## α-cristobalite SiO2 [P41212], (100) surface, 5.0 Å film
PBEsol results
EA: 2.9 eV
measured: SiO2 (amorphous): electron affinity 0.9 eV (298 K)

## Ge3SSeTe [Cm], (010) surface, 8.0 Å film
r2SCAN results
EA: 4.2 eV

## ordered GaSe₀.₅S₀.₅ [Pmn2₁], (100) slab, 3.7 Å film
PBEsol results
EA: 4.7 eV

## hexagonal CsCdBr₃, (101̄0) slab, 6.6 Å film
RPBE results
EA: 2.3 eV

## ordered ZnS₀.₅Se₀.₅ [P3m1], (112̄0) slab, 7.8 Å film
revTPSS results
EA: 3.4 eV

## R-Nb2O5 [C2/m], (100) surface, 13.0 Å film
PBE results
EA: 4.4 eV
measured: Nb2O5 (phase not stated): electron affinity 4.33 eV

## PbMgSe₂ [R3̄m], (112̄0) slab, 4.1 Å film
r2SCAN results
EA: 2.8 eV

## W₂MoS₃Se₃ [Cm], free-standing 2D crystal, 2 layers
PBE+D3(BJ) results
remark: doubtful
EA: 4.0 eV

## PbSnSe₂ [R3̄m], (112̄0) slab, 13.0 Å film
HSE06 results
EA: 3.6 eV

## In3PAsSb [P3m1], (11-20) surface, 8.9 Å film
HSEsol results
EA: 4.0 eV

## InGa₂P₃ [Imm2], (010) slab, 5.9 Å film
optB88-vdW results
EA: 5.1 eV

## ordered Hf₀.₅Zr₀.₅O₂ [P2₁/c], (010) slab, 7.3 Å film
LDA results
EA: 4.1 eV

## cassiterite (SnO₂), (001) slab, 6.4 Å film
PBEsol results
EA: 6.1 eV
measured: SnO2 (P42/mnm): electron affinity 4.3 eV

## LiBaBi [P6̄2m], (101̄0) slab, 7.3 Å film
PBE results
EA: 2.4 eV

## ordered Si₀.₅Ge₀.₅ [R3̄m], (101̄0) slab, 5.7 Å film, hydrogen-capped
HSE06@PBE results
EA: 3.0 eV

## HfSiO₄ [I4₁/amd], (110) slab, 4.7 Å film
HSE06@PBE results
EA: 3.3 eV